First-principles data

| crystal | space group | case | method | remark | isotropic hyperfine coupling constant of ¹⁷⁷Hf [MHz] | b(¹⁷⁷Hf) in A∥ = a + 2b [MHz] |
|---|---|---|---|---|---|---|
| HfO2 | Pca21 | Al on Hf's site, charge 0, spin 1/2, about C1 symmetry, nucleus: Hf with 7 O at 2.01 to 2.44 Å, 2.44 Å from the atom with the most spin | r2SCAN on HSE06 geometries | a lower, rearranged state exists; the electron may be partly the host's own; the isotropic part lacks core polarization | -10.5 | -0.28 |